Q: What does PBEsol give for Sn$_4$Ge$_{10}$SiC (P1, triclinic) (-2.25% biaxial strain parallel to (001))?
A: The average volume per atom is 23 Å³/atom.

Task: estimate the PET-MAD-S 1.6 (machine-learned potential) result for Hf$_3$GeN (Cmcm, orthorhombic) (+1.6% biaxial strain parallel to (100), zero out-of-plane strain).
Answer: energy relative to the unstrained structure 9.755 meV atom⁻¹ and half-trace of the in-plane stress tensor (compression negative) 5.803 GPa

Q: What does LDA give for W$_2$MoCo$_3$ (Pmm2, orthorhombic) (pressurized to 3 GPa)?
A: The electronic density of states near the Fermi level (within about 0.2 eV) is 1.136 states/eV per atom.

Task: estimate the PBE0 result for NaIn$_4$I$_5$ (R-3m, rhombohedral) (+3.6% biaxial strain parallel to (0001)).
Answer: calculated energy gap 2.8 eV

Q: What does LDA give for TaRuCu$_4$ (F-43m, cubic) (remark: doubtful: it includes the strain energy of another functional's geometry)?
A: The E$_f$ is 0.0 eV atom⁻¹.

Task: estimate the SevenNet-l3i5+D3(BJ) (machine-learned potential) result for H$_5$NCl$_2$ (Imm2, orthorhombic).
Answer: average volume per atom 14 Å³/atom

Q: What does HSE06 give for In5AlP6 (Pm) (+2.25% biaxial strain in the (010) plane, other dimensions held)?
A: The calculated min. direct gap is 1.369 eV, the hole effective mass (harmonic mean over directions) is 0.207 m0, the energy relative to the unstrained structure is 12.62 meV atom⁻¹ and the half-trace of the in-plane stress tensor (compression negative) is 3.533 GPa.

Q: What does AK13 give for Cu4Sc4Se7S (Imm2)?
A: The hole effective mass (harmonic mean over directions) is 1.331 m0.

Task: estimate the PBEsol result for AuCu$_2$Hg (I-4m2, tetragonal).
Answer: electronic density of states near the Fermi level (within about 0.2 eV) 0.291 states/eV per atom, mean Fermi velocity ⟨v$_F$⟩ 11.70 10⁵ m/s, elastic stiffness c11 149.2 GPa, elastic stiffness c12 158.0 GPa, elastic stiffness c13 126.1 GPa and elastic stiffness c33 183.1 GPa

Q: What does SCAN give for Pb$_2$SnMgTe$_4$ (R-3m, rhombohedral)?
A: The calculated energy gap is 0.5 eV.

Task: estimate the SevenNet-l3i5 (machine-learned potential) result for FeCo$_4$In$_5$ (P4/mmm, tetragonal) ([110] axis strained uniaxially by -0.8%).
Answer: average volume per atom 16 Å³/atom

Task: estimate the r2SCAN+rVV10 result for W$_3$VS$_8$ (P-6m2, hexagonal) (cell parameters taken from W$_3$VSe$_8$).
Answer: magnetization M 0.1 μB per atom